Simulation summary

HSE predicts that BaTcO₃ in #221 has a computed band gap of 2.8 eV.
r²SCAN+rVV10 predicts that Sn₂W₈Se₁₃S₁₆ in #2 has a shear modulus of 17 GPa and a Young's modulus of 45 GPa.
r²SCAN+rVV10 gives TlO(OH) in P21/c a net magnetic moment of 0.0 μB per atom.
r²SCAN gives Mg9PdSi10P20 in P1 a formation energy of -0.5 eV per atom.
the study of doping limits (r²SCAN, against HSE06's band edges) gives ordered Na₀.₅Li₁.₅MgGeSe₄ in #1 a p-type doping limit above the valence-band top of 1.02 eV, a n-type doping limit below the conduction-band bottom of 1.08 eV and a lower doping limit of 1.02 eV.
r²SCAN+rVV10 gives Cd3Te2F2 in P42/nmc a computed least direct gap of 0.53 eV.
r²SCAN predicts that the (101̄5) facet of CrZr₂VN₄ in #194 has a surface energy of 1.5 J/m².
r²SCAN gives ZnBeGe₂N₄ in #82 a net magnetic moment of 0.0 μB per atom.
r²SCAN+rVV10 predicts that RbAlTiO4 in P63 has a net magnetic moment of 0.0 μB per atom.
r²SCAN gives Co₂GeO₆ in #136 a formation energy of -1.3 eV per atom.
GGA-PBEsol gives PaZrBi in #139 a volume of 26 Å³ per atom.
r²SCAN+U gives NaCa₅Cr₄Si₅O₂₀(AsO₄) in #120 a bulk modulus of 152 GPa.